Simulation summary

## plutonium tribromide (PuBr3) (space group C2/m)
hybrid DFT (HSE06) results
calculated energy band gap of an isolated layer: 2.90 eV

## Pb3Bi2Po2S4 (space group R-3m)
r²SCAN+rVV10 results
calculated energy band gap of an isolated layer: 0.86 eV
calculated minimum direct band gap of the monolayer: 0.94 eV
calculated monolayer band gap with spin-orbit coupling: 0.00 eV